- W2NiRhB2 (Pmn2_1, #31), (010) face, no spin: r²SCAN surface energy 3.06 J/m²
- Pd5B2 (C2/c, #15), (111) face: r²SCAN surface energy 1.68 J/m²
- HfTi2Al (Cmcm), (110) surface: r²SCAN surface energy 2.06 J/m²
- NbRh3 (P6_3/mmc, #194), (20-21) face: r²SCAN surface energy 2.68 J/m²
- SrCu9Al4 (I4/mcm), (101) surface: r²SCAN surface energy 1.54 J/m²
- Ba3Mg4Si4 (Immm, #71), (101) face: r²SCAN surface energy 0.79 J/m²
- CuCrO4 (C2/c, #15), (11-1) face: r2SCAN+U+rVV10 surface energy 0.64 J/m²
- Mn11Fe2Co25 (P-1, #2), (1-10) face: r²SCAN surface energy 2.63 J/m²
- In3Zr6N4 (P63/mmc), (0001) surface: r²SCAN surface energy 0.48 J/m²
- Ni20Sn2GeB6 (Fm-3m, #225), (100) face, no spin: r²SCAN surface energy 2.16 J/m²
- Lu6Pt7Cu (R-3), (01-12) surface: r²SCAN surface energy 1.40 J/m²
- CdBe3Te4 (Pmn2_1, #31), (010) face: r2SCAN+rVV10 surface energy 0.47 J/m²
- Hf6ReZn5 (Cmmm), (100) surface: PBEsol surface energy 2.06 J/m²
- BiPt2P7F24 (R3m, #160), (21-31) face: r2SCAN+rVV10 surface energy 0.12 J/m²
- NaBi3O8 (Cmmm, #65), (010) face: r2SCAN+rVV10 surface energy 0.63 J/m²
- Ru2ZrAl (P4/mmm, #123), (112) face: r²SCAN surface energy 2.52 J/m²